RPBE//r²SCAN+rVV10 run on trimethylsilylated α-cristobalite SiO2(101) with 2.4 OSiMe3 and 2.4 OH per nm², etch step (*O)Si(CH3)3 + HF(g) + NH3(g) → (*O)SiF(CH3)2 + CH4(g) + NH3(g) (HF replacing CH3, with NH3 as the proton's relay), 1.63 nm² cell (remark: not checked against measurements) finished: co-adsorption energy of both molecules before reaction (negative if bound) = -0.52 eV, reaction energy (from the separated reactants to the separated products) = -2.09 eV, reaction energy (from the separated reactants to the separated products, at the best site found) = -2.22 eV, reaction energy (from the separated reactants to the adsorbed products, before desorption) = -1.80 eV